Relaxed structures from a DFT study of these cases:
- HfCl4 adsorbed on a full inhibitor layer of pivalic acid (bound by tBuCOOH + OH* → C5H9O2* + H2O; 3.3 per nm²) on amorphous HfO2 with 6.7 OH per nm²
- the reaction O-H* + HfCl4 → O-HfCl3* + HCl at a full inhibitor layer of pivalic acid (bound by tBuCOOH + OH* → C5H9O2* + H2O; 3.3 per nm²) on amorphous HfO2 with 6.7 OH per nm²
- the reaction [C5H9O2]* + HfCl4 → Cl* + [C5H9O2]HfCl3* at a full inhibitor layer of pivalic acid (bound by tBuCOOH + OH* → C5H9O2* + H2O; 3.3 per nm²) on amorphous HfO2 with 6.7 OH per nm²
- the reaction HfCl4 → HfCl3* + Cl* at a full inhibitor layer of pivalic acid (bound by tBuCOOH + OH* → C5H9O2* + H2O; 3.3 per nm²) on amorphous HfO2 with 6.7 OH per nm²
- HfCl4 adsorbed on a full inhibitor layer of pivalic acid (bound by tBuCOOH + OH* → C5H9O2* + H2O; 3.3 per nm²), less one molecule per cell, on amorphous HfO2 with 6.7 OH per nm²
- the reaction [C5H9O2]* + HfCl4 → Cl* + [C5H9O2]HfCl3* at a full inhibitor layer of pivalic acid (bound by tBuCOOH + OH* → C5H9O2* + H2O; 3.3 per nm²), less one molecule per cell, on amorphous HfO2 with 6.7 OH per nm²
- the reaction O-H* + HfCl4 → O-HfCl3* + HCl at a full inhibitor layer of pivalic acid (bound by tBuCOOH + OH* → C5H9O2* + H2O; 3.3 per nm²), less one molecule per cell, on amorphous HfO2 with 6.7 OH per nm²
- the reaction HfCl4 → HfCl3* + Cl* at a full inhibitor layer of pivalic acid (bound by tBuCOOH + OH* → C5H9O2* + H2O; 3.3 per nm²), less one molecule per cell, on amorphous HfO2 with 6.7 OH per nm²

They can include metastable forms and reference structures, such as a clean host or a free molecule. Learned potentials proposed many of the starting structures, and made any amorphous part.

A slab (C20Cl4H46Hf29O67), relaxed in r2SCAN+rVV10 with the first 49 atoms held:
166
Lattice="11.0452 0 0 -0.3012 10.8186 0 0 0 32.5" pbc="T T F"
H 3.936 6.808 6
O 4.147 7.473 6.655
H 0.503 1.544 7.021
H 2.618 3.776 7.005
O 1.034 0.885 7.479
O 1.971 3.436 7.627
H 6.892 8.544 7.691
O 1.544 9.102 7.869
O 9.528 8.735 8.066
Hf 3.057 7.979 8.209
H 4.377 10.627 8.22
O 2.018 6.307 8.3
O 4.565 9.685 8.312
O 6.901 8.257 8.61
Hf -0.088 9.996 8.559
O 10.165 4.413 8.75
Hf 2.333 1.742 8.914
O 4.261 1.958 8.916
Hf 1.026 4.792 8.981
H 6.879 6.044 8.958
O 9.872 0.572 9.287
O 6.962 5.309 9.578
O 7.571 2.533 9.751
Hf 8.725 8.243 9.782
O 1.72 0.124 9.932
Hf 5.617 9.168 10.042
O 1.548 3.061 10.13
Hf 8.717 4.309 10.109
O 3.958 7.954 10.117
Hf 5.618 2.347 10.356
O 9.403 6.454 10.389
O 10.53 9.066 10.431
O 5.564 0.263 10.567
Hf 8.797 1.012 10.78
O 7.66 9.826 10.836
O 0.983 5.385 10.872
O 5.046 4.194 10.951
O 6.887 7.56 10.973
O 9.74 2.813 11.216
Hf 6.206 5.764 11.69
O 1.466 8.172 11.661
Hf 0.733 10.249 11.7
Hf -0.152 6.857 11.828
Hf 0.517 3.438 11.92
O 7.726 4.499 11.956
O 4.279 2.079 12.061
O 6.846 1.814 12.203
Hf 3.387 7.977 12.179
O 5.192 9.052 12.168
O 10.022 0.186 12.232
O 1.05 1.501 12.38
O 4.182 6.152 12.365
O 10.266 5.024 12.573
O 2.831 10.182 12.618
Hf 5.151 0.311 12.685
Hf 4.032 3.972 12.778
O 9.383 8.118 12.773
Hf 7.346 8.697 12.784
O 2.041 4.123 13.151
O 6.779 6.869 13.475
Hf 7.427 3.197 13.573
O 5.782 4.351 13.579
O 6.64 10.455 13.585
O 0.465 9.907 13.72
O 0.389 6.827 13.866
Hf 10.799 1.058 13.987
O 8.854 1.741 14.225
O -0.044 3.133 14.193
O 2.975 8.089 14.267
O 3.812 2.844 14.568
Hf 10.23 5.121 14.554
O 4.392 0.232 14.702
Hf 10.109 8.599 14.714
Hf 2.257 10.061 14.736
O 8.266 4.732 14.766
O 7.896 8.715 14.907
O 6.55 1.956 15.07
Hf 1.878 3.355 15.061
H 4.997 6.431 15.114
Hf 7.927 0.247 15.215
O 1.596 1.204 15.159
O 3.208 5.265 15.278
O 9.609 10.517 15.313
Hf 7.494 6.644 15.404
Hf 1.811 6.826 15.379
O 9.538 6.812 15.551
O 0.755 4.991 15.82
O 0.828 8.559 15.831
Hf 4.783 1.833 15.913
O 5.475 6.367 15.96
O 6.377 0.113 16.92
O 2.935 3.321 16.94
O 2.805 9.842 16.871
O 5.509 3.591 17.027
H 6.442 3.854 17
Hf 4.11 5.158 17.058
O 8.371 0.895 17.346
O 7.703 5.422 17.302
O 2.757 6.799 17.274
O 7.689 7.596 17.47
O 3.786 0.991 17.631
H 0.19 10.46 17.675
C 7.262 0.497 17.782
H 2.718 2.914 17.785
H 2.865 7.606 17.785
C 2.825 10.734 17.755
C 7.998 6.473 17.962
H 10.333 5.132 18.149
H 10.631 6.871 18.073
H 0.87 1.29 18.19
C 0.852 0.246 18.509
H 1.346 8.532 18.617
C 10.278 6.062 18.717
O 5.006 6.175 18.899
H 4.886 10.045 19.045
C 1.938 10.584 18.983
O 3.485 4.627 19.123
H 5.261 1.805 19.199
C 8.846 6.34 19.211
H 6.355 9.1 19.211
H 0.146 0.158 19.339
C 6.977 0.435 19.268
H 9.241 8.448 19.411
C 1.823 9.12 19.402
H 6.817 2.602 19.473
H 8.469 4.225 19.501
H -0.094 5.986 19.576
H 2.804 8.695 19.641
C 5.846 10.001 19.557
C 6.226 1.709 19.69
C 4.246 5.499 19.657
H 8.605 10.355 19.732
H 8.877 1.297 19.854
H 2.805 1.673 19.885
C 8.299 0.387 20.033
C 8.337 5.163 20.041
C 8.847 7.632 20.017
C 2.738 0.617 20.148
H 7.276 5.279 20.268
H 1.203 9.046 20.299
H 7.846 7.906 20.353
H 3.722 0.289 20.486
Cl 0.137 3.076 20.559
H 5.672 9.922 20.633
H 6.06 1.668 20.771
H 9.487 7.516 20.896
H 2.045 0.514 20.985
H 8.889 5.105 20.981
H 8.083 0.295 21.1
H 2.315 6.805 21.083
H 4.689 7.803 21.108
C 4.192 5.693 21.161
H 2.114 5.057 21.254
H 6.084 6.753 21.338
H 4.104 3.544 21.492
H 5.746 4.206 21.561
C 2.723 5.908 21.554
C 5.033 6.888 21.593
C 4.701 4.399 21.815
Hf 10.517 2.18 22.565
H 2.652 6.029 22.637
Cl 10.44 10.701 22.595
H 4.955 7.02 22.674
H 4.625 4.488 22.901
Cl 8.35 2.802 23.047
Cl 0.863 3.058 24.173

A slab (C20Cl4H46Hf29O67), relaxed in r2SCAN+rVV10 with the first 49 atoms held:
166
Lattice="11.0452 0 0 -0.3012 10.8186 0 0 0 32.5" pbc="T T F"
H 3.936 6.808 6
O 4.147 7.473 6.655
H 0.503 1.544 7.021
H 2.618 3.776 7.005
O 1.034 0.885 7.479
O 1.971 3.436 7.627
H 6.892 8.544 7.691
O 1.544 9.102 7.869
O 9.528 8.735 8.066
Hf 3.057 7.979 8.209
H 4.377 10.627 8.22
O 2.018 6.307 8.3
O 4.565 9.685 8.312
O 6.901 8.257 8.61
Hf -0.088 9.996 8.559
O 10.165 4.413 8.75
Hf 2.333 1.742 8.914
O 4.261 1.958 8.916
Hf 1.026 4.792 8.981
H 6.879 6.044 8.958
O 9.872 0.572 9.287
O 6.962 5.309 9.578
O 7.571 2.533 9.751
Hf 8.725 8.243 9.782
O 1.72 0.124 9.932
Hf 5.617 9.168 10.042
O 1.548 3.061 10.13
Hf 8.717 4.309 10.109
O 3.958 7.954 10.117
Hf 5.618 2.347 10.356
O 9.403 6.454 10.389
O 10.53 9.066 10.431
O 5.564 0.263 10.567
Hf 8.797 1.012 10.78
O 7.66 9.826 10.836
O 0.983 5.385 10.872
O 5.046 4.194 10.951
O 6.887 7.56 10.973
O 9.74 2.813 11.216
Hf 6.206 5.764 11.69
O 1.466 8.172 11.661
Hf 0.733 10.249 11.7
Hf -0.152 6.857 11.828
Hf 0.517 3.438 11.92
O 7.726 4.499 11.956
O 4.279 2.079 12.061
O 6.846 1.814 12.203
Hf 3.387 7.977 12.179
O 5.192 9.052 12.168
O 10.022 0.185 12.233
O 1.051 1.501 12.381
O 4.182 6.152 12.365
O 10.267 5.025 12.573
O 2.832 10.182 12.619
Hf 5.149 0.309 12.685
Hf 4.032 3.971 12.778
O 9.383 8.118 12.776
Hf 7.345 8.698 12.784
O 2.041 4.124 13.153
O 6.779 6.869 13.474
Hf 7.426 3.195 13.573
O 5.782 4.35 13.58
O 6.638 10.455 13.588
O 0.466 9.907 13.722
O 0.388 6.829 13.867
Hf 10.798 1.058 13.988
O 8.853 1.741 14.226
O -0.045 3.134 14.194
O 2.976 8.091 14.269
O 3.811 2.845 14.571
Hf 10.231 5.121 14.554
O 4.392 0.233 14.703
Hf 10.109 8.598 14.715
Hf 2.256 10.061 14.738
O 8.267 4.733 14.763
O 7.897 8.712 14.909
O 6.552 1.958 15.075
Hf 1.877 3.355 15.063
H 4.999 6.429 15.115
Hf 7.927 0.246 15.217
O 1.594 1.207 15.161
O 3.21 5.269 15.28
O 9.609 10.517 15.314
Hf 7.496 6.641 15.4
Hf 1.812 6.826 15.378
O 9.538 6.811 15.555
O 0.756 4.992 15.82
O 0.828 8.558 15.834
Hf 4.784 1.833 15.914
O 5.477 6.367 15.962
O 6.383 0.106 16.928
O 2.929 3.33 16.945
O 2.793 9.868 16.872
O 5.505 3.591 17.031
H 6.439 3.851 17
Hf 4.11 5.161 17.06
O 8.373 0.907 17.339
O 7.709 5.404 17.298
O 2.755 6.799 17.277
O 7.69 7.58 17.471
O 3.792 1.005 17.647
H 0.167 10.588 17.642
C 7.271 0.497 17.784
H 2.716 2.921 17.789
H 2.836 7.599 17.805
C 2.814 10.757 17.758
C 8 6.455 17.957
H 10.63 6.887 18.088
H 0.906 1.388 18.205
H 10.358 5.144 18.15
C 0.844 0.336 18.496
H 1.274 8.591 18.535
C 10.285 6.069 18.724
O 5.027 6.171 18.895
C 1.907 10.614 18.974
O 3.49 4.639 19.128
H 4.902 10.044 19.071
H 5.274 1.786 19.217
C 8.846 6.325 19.209
H 6.373 9.095 19.204
H 0.127 0.258 19.315
C 7 0.429 19.273
H 9.203 8.434 19.421
C 1.741 9.144 19.351
H 6.827 2.594 19.483
H 8.538 4.193 19.506
H -0.092 5.998 19.588
H 2.706 8.69 19.604
C 5.871 9.994 19.565
C 6.243 1.698 19.702
C 4.265 5.502 19.657
H 8.638 10.364 19.694
H 8.901 1.301 19.851
H 2.839 1.659 19.918
C 8.332 0.387 20.021
C 8.348 5.133 20.024
C 8.821 7.61 20.024
C 2.713 0.604 20.166
H 7.279 5.208 20.227
H 1.096 9.059 20.23
H 7.813 7.867 20.352
H 3.672 0.225 20.526
H 5.716 9.908 20.643
Cl 0.195 3.07 20.707
H 6.085 1.652 20.783
H 9.457 7.502 20.906
H 1.99 0.533 20.982
H 8.868 5.125 20.989
H 8.142 0.285 21.092
H 2.394 6.882 21.13
H 4.801 7.781 21.104
H 2.128 5.138 21.219
C 4.226 5.692 21.162
H 6.153 6.682 21.358
H 4.059 3.548 21.497
H 5.726 4.143 21.531
C 2.767 5.951 21.561
C 5.105 6.857 21.598
C 4.696 4.378 21.806
H 2.696 6.028 22.649
H 5.019 6.997 22.678
Hf 10.368 3.573 22.773
H 4.648 4.471 22.894
Cl 8.184 2.864 22.982
Cl 10.544 5.823 23.259
Cl 0.588 2.429 24.315

A slab (C20Cl4H46Hf29O67), relaxed in r2SCAN+rVV10 with the first 49 atoms held:
166
Lattice="11.0452 0 0 -0.3012 10.8186 0 0 0 32.5" pbc="T T F"
H 3.936 6.808 6
O 4.147 7.473 6.655
H 0.503 1.544 7.021
H 2.618 3.776 7.005
O 1.034 0.885 7.479
O 1.971 3.436 7.627
H 6.892 8.544 7.691
O 1.544 9.102 7.869
O 9.528 8.735 8.066
Hf 3.057 7.979 8.209
H 4.377 10.627 8.22
O 2.018 6.307 8.3
O 4.565 9.685 8.312
O 6.901 8.257 8.61
Hf -0.088 9.996 8.559
O 10.165 4.413 8.75
Hf 2.333 1.742 8.914
O 4.261 1.958 8.916
Hf 1.026 4.792 8.981
H 6.879 6.044 8.958
O 9.872 0.572 9.287
O 6.962 5.309 9.578
O 7.571 2.533 9.751
Hf 8.725 8.243 9.782
O 1.72 0.124 9.932
Hf 5.617 9.168 10.042
O 1.548 3.061 10.13
Hf 8.717 4.309 10.109
O 3.958 7.954 10.117
Hf 5.618 2.347 10.356
O 9.403 6.454 10.389
O 10.53 9.066 10.431
O 5.564 0.263 10.567
Hf 8.797 1.012 10.78
O 7.66 9.826 10.836
O 0.983 5.385 10.872
O 5.046 4.194 10.951
O 6.887 7.56 10.973
O 9.74 2.813 11.216
Hf 6.206 5.764 11.69
O 1.466 8.172 11.661
Hf 0.733 10.249 11.7
Hf -0.152 6.857 11.828
Hf 0.517 3.438 11.92
O 7.726 4.499 11.956
O 4.279 2.079 12.061
O 6.846 1.814 12.203
Hf 3.387 7.977 12.179
O 5.192 9.052 12.168
O 10.023 0.185 12.231
O 1.051 1.501 12.381
O 4.182 6.152 12.365
O 10.266 5.024 12.574
O 2.832 10.181 12.618
Hf 5.151 0.309 12.684
Hf 4.031 3.972 12.777
O 9.383 8.118 12.775
Hf 7.346 8.697 12.785
O 2.04 4.125 13.152
O 6.778 6.869 13.476
Hf 7.427 3.196 13.573
O 5.781 4.348 13.581
O 6.64 10.455 13.587
O 0.466 9.907 13.721
O 0.387 6.83 13.867
Hf 10.798 1.058 13.987
O 8.853 1.74 14.226
O -0.046 3.134 14.194
O 2.976 8.089 14.267
O 3.809 2.845 14.568
Hf 10.229 5.122 14.554
O 4.393 0.232 14.7
Hf 10.109 8.598 14.715
Hf 2.257 10.058 14.735
O 8.266 4.734 14.765
O 7.897 8.713 14.91
O 6.554 1.958 15.076
Hf 1.875 3.355 15.062
H 4.992 6.441 15.124
Hf 7.928 0.246 15.218
O 1.594 1.206 15.161
O 3.21 5.268 15.28
O 9.61 10.516 15.313
Hf 7.493 6.642 15.405
Hf 1.812 6.825 15.378
O 9.538 6.811 15.555
O 0.755 4.992 15.819
O 0.831 8.561 15.832
Hf 4.783 1.835 15.909
O 5.473 6.371 15.968
O 6.385 0.102 16.925
O 2.927 3.327 16.942
O 2.811 9.846 16.868
O 5.502 3.591 17.032
H 6.436 3.853 17.005
Hf 4.105 5.16 17.063
O 8.378 0.89 17.348
O 7.698 5.411 17.298
O 2.754 6.8 17.277
O 7.689 7.585 17.478
O 3.792 0.995 17.631
H 0.187 10.504 17.662
C 7.271 0.485 17.785
H 2.711 2.917 17.786
H 2.859 7.61 17.785
C 2.828 10.739 17.751
C 7.992 6.458 17.965
H 10.621 6.853 18.088
H 0.894 1.324 18.189
H 10.325 5.115 18.153
C 0.858 0.278 18.501
H 1.32 8.552 18.582
C 10.267 6.041 18.727
O 4.998 6.171 18.91
H 4.892 10.036 19.046
C 1.935 10.59 18.974
O 3.471 4.627 19.127
H 5.275 1.791 19.204
C 8.834 6.315 19.217
H 6.357 9.083 19.205
H 0.15 0.197 19.329
C 6.988 0.417 19.272
H 9.238 8.418 19.442
C 1.796 9.125 19.378
H 6.832 2.582 19.484
H 8.464 4.197 19.489
H -0.109 5.961 19.588
H 2.77 8.686 19.621
C 5.852 9.985 19.555
C 6.239 1.691 19.698
C 4.233 5.496 19.664
H 8.618 10.338 19.717
H 8.885 1.276 19.871
H 2.84 1.66 19.893
C 8.31 0.362 20.035
C 8.32 5.13 20.034
C 8.832 7.598 20.035
C 2.746 0.604 20.148
H 7.256 5.238 20.249
H 1.167 9.05 20.268
H 7.829 7.877 20.36
H 3.72 0.251 20.49
Cl 0.152 3.075 20.577
H 5.68 9.903 20.631
H 6.07 1.646 20.777
H 9.46 7.47 20.921
H 2.046 0.511 20.98
H 8.862 5.068 20.979
H 8.098 0.252 21.101
H 2.32 6.846 21.079
H 4.709 7.791 21.125
H 2.079 5.102 21.24
C 4.171 5.692 21.169
H 6.082 6.714 21.355
H 4.029 3.547 21.505
C 2.704 5.939 21.548
H 5.686 4.169 21.58
C 5.034 6.868 21.607
C 4.645 4.388 21.828
Hf 10.571 2.194 22.601
H 2.627 6.056 22.632
Cl 10.487 10.716 22.637
H 4.956 6.997 22.689
H 4.566 4.482 22.913
Cl 8.397 2.785 23.094
Cl 0.932 3.097 24.184

A slab (C20Cl4H46Hf29O67), relaxed in r2SCAN+rVV10 with the first 49 atoms held:
166
Lattice="11.0452 0 0 -0.3012 10.8186 0 0 0 32.5" pbc="T T F"
H 3.936 6.808 6
O 4.147 7.473 6.655
H 0.503 1.544 7.021
H 2.618 3.776 7.005
O 1.034 0.885 7.479
O 1.971 3.436 7.627
H 6.892 8.544 7.691
O 1.544 9.102 7.869
O 9.528 8.735 8.066
Hf 3.057 7.979 8.209
H 4.377 10.627 8.22
O 2.018 6.307 8.3
O 4.565 9.685 8.312
O 6.901 8.257 8.61
Hf -0.088 9.996 8.559
O 10.165 4.413 8.75
Hf 2.333 1.742 8.914
O 4.261 1.958 8.916
Hf 1.026 4.792 8.981
H 6.879 6.044 8.958
O 9.872 0.572 9.287
O 6.962 5.309 9.578
O 7.571 2.533 9.751
Hf 8.725 8.243 9.782
O 1.72 0.124 9.932
Hf 5.617 9.168 10.042
O 1.548 3.061 10.13
Hf 8.717 4.309 10.109
O 3.958 7.954 10.117
Hf 5.618 2.347 10.356
O 9.403 6.454 10.389
O 10.53 9.066 10.431
O 5.564 0.263 10.567
Hf 8.797 1.012 10.78
O 7.66 9.826 10.836
O 0.983 5.385 10.872
O 5.046 4.194 10.951
O 6.887 7.56 10.973
O 9.74 2.813 11.216
Hf 6.206 5.764 11.69
O 1.466 8.172 11.661
Hf 0.733 10.249 11.7
Hf -0.152 6.857 11.828
Hf 0.517 3.438 11.92
O 7.726 4.499 11.956
O 4.279 2.079 12.061
O 6.846 1.814 12.203
Hf 3.387 7.977 12.179
O 5.192 9.052 12.168
O 9.988 0.187 12.258
O 1.018 1.498 12.334
O 4.178 6.127 12.358
O 10.281 5.032 12.613
O 2.831 10.194 12.578
Hf 5.138 0.287 12.667
Hf 7.371 8.746 12.746
Hf 4.01 3.949 12.799
O 9.41 8.118 12.763
O 2.048 4.075 13.207
O 6.76 6.924 13.432
Hf 7.453 3.161 13.58
O 5.773 4.296 13.607
O 6.653 10.481 13.566
O 0.473 9.915 13.695
O 0.441 6.79 13.893
Hf 10.833 1.085 13.986
O 8.876 1.756 14.23
O -0.015 3.164 14.204
O 3.013 8.107 14.231
O 8.243 4.794 14.638
Hf 10.223 5.123 14.619
O 4.465 0.126 14.666
O 3.817 2.827 14.737
Hf 10.158 8.626 14.697
Hf 2.249 10.071 14.741
O 7.934 8.79 14.849
H 5.628 5.111 14.923
O 1.703 1.185 14.984
Hf 8 0.211 15.191
O 6.597 1.886 15.201
Hf 1.888 3.322 15.156
O 3.211 5.271 15.293
Hf 7.5 6.696 15.285
O 9.672 10.54 15.321
Hf 1.908 6.861 15.358
O 9.518 6.875 15.483
O 5.784 5.639 15.767
O 0.907 8.605 15.784
Hf 4.798 1.628 15.972
O 0.72 5.042 16.007
O 2.744 10.192 16.85
Cl 0.014 2.175 17.125
Hf 4.209 5.256 17.076
O 3.094 7.035 17.12
O 7.054 7.559 17.126
O 5.173 3.393 17.177
H 6.127 3.542 17.228
O 2.484 3.798 17.24
O 7.932 0.34 17.323
Cl 9.116 4.82 17.418
O 5.762 0.54 17.604
O 3.263 1.413 17.614
C 2.86 0.219 17.773
H 2.747 3.008 17.762
H 2.728 7.451 17.909
H 0.625 9.189 17.983
C 6.936 0.616 18.067
Hf 0.458 4.362 18.172
C 6.707 6.984 18.209
O 5.762 6.165 18.281
H -0.138 10.732 18.364
H 7.894 2.991 18.511
H 9.336 7.552 18.571
H 8.475 9.09 18.623
C 0.546 9.97 18.733
Cl 0.673 6.662 18.809
H 3.234 8.827 18.933
C 1.913 10.58 19.066
H 6.224 3.089 19.157
O 3.741 5.165 19.248
C 8.669 8.169 19.17
C 7.222 2.685 19.312
H 9.319 0.879 19.418
C 7.164 1.154 19.479
C 7.395 7.402 19.488
H 6.069 9.124 19.521
H 0.129 9.544 19.646
H 1.274 1.603 19.743
O 1.888 4.019 19.695
C 2.837 9.511 19.682
H 5.052 1.176 19.947
H 8.55 5.63 19.975
C 8.479 0.668 20.079
C 2.035 0.894 20.063
Cl 10.268 3.634 20.142
C 2.949 4.613 20.051
H 9.188 8.413 20.1
H 2.963 1.437 20.229
H 7.624 3.109 20.231
C 6.352 8.296 20.174
H 3.689 9.975 20.176
H 8.151 10.421 20.289
C 5.99 0.889 20.42
H 6.85 5.53 20.441
C 7.707 6.194 20.369
H 5.449 7.731 20.412
H 2.273 8.941 20.421
H 5.625 10.672 20.743
H 1.71 0.477 21.02
H 8.654 1.201 21.014
H 6.769 8.703 21.098
H 6.125 1.506 21.312
H 5.017 5.871 21.42
H 7.969 6.539 21.372
H 2.699 6.856 21.448
H 5.269 4.128 21.503
C 3.183 4.728 21.553
H 1.3 5.814 21.765
C 4.654 4.951 21.872
H 1.623 3.282 22.011
C 2.36 5.962 21.974
H 3.265 2.619 22.08
C 2.654 3.498 22.291
H 4.788 5.02 22.953
H 2.49 6.122 23.047
H 2.697 3.685 23.366

A slab (C20Cl4H46Hf29O67), relaxed in r2SCAN+rVV10 with the first 49 atoms held:
166
Lattice="11.0452 0 0 -0.3012 10.8186 0 0 0 32.5" pbc="T T F"
H 3.936 6.808 6
O 4.147 7.473 6.655
H 0.503 1.544 7.021
H 2.618 3.776 7.005
O 1.034 0.885 7.479
O 1.971 3.436 7.627
H 6.892 8.544 7.691
O 1.544 9.102 7.869
O 9.528 8.735 8.066
Hf 3.057 7.979 8.209
H 4.377 10.627 8.22
O 2.018 6.307 8.3
O 4.565 9.685 8.312
O 6.901 8.257 8.61
Hf -0.088 9.996 8.559
O 10.165 4.413 8.75
Hf 2.333 1.742 8.914
O 4.261 1.958 8.916
Hf 1.026 4.792 8.981
H 6.879 6.044 8.958
O 9.872 0.572 9.287
O 6.962 5.309 9.578
O 7.571 2.533 9.751
Hf 8.725 8.243 9.782
O 1.72 0.124 9.932
Hf 5.617 9.168 10.042
O 1.548 3.061 10.13
Hf 8.717 4.309 10.109
O 3.958 7.954 10.117
Hf 5.618 2.347 10.356
O 9.403 6.454 10.389
O 10.53 9.066 10.431
O 5.564 0.263 10.567
Hf 8.797 1.012 10.78
O 7.66 9.826 10.836
O 0.983 5.385 10.872
O 5.046 4.194 10.951
O 6.887 7.56 10.973
O 9.74 2.813 11.216
Hf 6.206 5.764 11.69
O 1.466 8.172 11.661
Hf 0.733 10.249 11.7
Hf -0.152 6.857 11.828
Hf 0.517 3.438 11.92
O 7.726 4.499 11.956
O 4.279 2.079 12.061
O 6.846 1.814 12.203
Hf 3.387 7.977 12.179
O 5.192 9.052 12.168
O 9.996 0.178 12.239
O 1.034 1.492 12.337
O 4.189 6.131 12.357
O 10.242 5.035 12.563
O 2.831 10.187 12.576
Hf 5.131 0.291 12.666
Hf 7.368 8.741 12.739
Hf 4.009 3.96 12.831
O 9.399 8.116 12.764
O 2.039 4.076 13.207
O 6.776 6.903 13.436
Hf 7.452 3.154 13.579
O 5.782 4.288 13.645
O 6.649 10.471 13.554
O 0.468 9.911 13.69
O 0.407 6.809 13.884
Hf 10.826 1.073 13.969
O -0.036 3.16 14.126
O 8.879 1.743 14.202
O 3.023 8.118 14.262
Hf 10.214 5.108 14.537
O 4.45 0.142 14.661
O 3.767 2.811 14.722
Hf 10.158 8.599 14.699
Hf 2.25 10.037 14.728
O 8.264 4.72 14.79
O 7.93 8.778 14.855
O 1.617 1.197 15.062
H 5.708 5.036 15.052
Hf 8.01 0.209 15.165
O 6.602 1.885 15.167
Hf 1.843 3.285 15.152
O 3.282 5.335 15.211
Hf 7.485 6.712 15.292
O 9.672 10.525 15.3
Hf 1.875 6.842 15.415
O 9.49 6.817 15.498
O 0.904 8.618 15.758
O 0.715 5.085 15.876
O 5.853 5.606 15.869
Hf 4.808 1.649 15.961
O 2.77 10.122 16.828
H 6.073 3.64 17.02
Hf 4.118 5.317 17.049
Cl 10.805 2.799 17.106
O 5.129 3.447 17.066
O 2.51 3.758 17.236
O 7.053 7.573 17.151
O 8.009 0.422 17.259
O 2.354 6.382 17.382
O 3.269 1.366 17.536
O 5.859 0.696 17.64
C 2.823 0.182 17.701
H 2.726 2.921 17.709
H 0.328 9.474 17.745
O 5.018 7.054 17.876
H 0.112 0.335 17.978
C 7.06 0.775 18.029
Hf 0.851 4.977 18.073
C 6.212 7.406 18.086
Cl 10.58 6.989 18.249
H 7.871 3.252 18.325
C 0.297 10.3 18.448
H 8.58 8.516 18.914
H 2.452 8.591 18.871
C 1.714 10.649 18.924
H 6.225 3.205 19.05
H 9.536 1.499 19.132
C 7.264 2.912 19.173
H 8.194 6.011 19.168
O 4.241 4.844 19.254
H 7.256 9.625 19.258
H 10.759 9.998 19.32
C 7.387 1.389 19.385
H 1.429 1.85 19.5
C 6.705 7.576 19.502
C 7.727 8.695 19.564
C 2.352 9.417 19.578
O 2.085 4.966 19.721
C 8.815 1.106 19.845
H 6.634 5.421 19.798
C 7.365 6.227 19.842
C 1.975 0.993 19.904
Cl 10.419 4.229 19.905
H 9.01 0.049 19.996
H 3.336 9.668 19.977
H 5.341 1.163 20.089
H 7.673 3.403 20.056
C 3.301 4.862 20.085
H 2.983 1.312 20.17
H 5.123 8.854 20.215
H 4.758 7.141 20.348
C 6.358 0.984 20.443
C 5.549 7.879 20.443
H 1.72 9.093 20.407
H 10.539 7.23 20.507
H 8.083 8.807 20.589
H 6.153 10.755 20.728
H 1.461 0.683 20.816
H 8.979 1.626 20.79
H 7.773 6.272 20.855
H 6.524 1.587 21.338
H 5.469 3.826 21.415
H 5.907 7.895 21.475
C 3.513 4.751 21.591
H 1.734 3.489 21.731
Cl 10.514 7.701 21.721
H 3.269 2.592 21.781
H 5.532 5.553 21.77
H 3.294 6.92 21.875
C 4.985 4.634 21.965
C 2.762 3.506 22.091
H 1.794 6.002 22.061
C 2.868 5.986 22.244
H 5.064 4.415 23.031
H 2.75 3.527 23.183
H 3.038 5.939 23.321
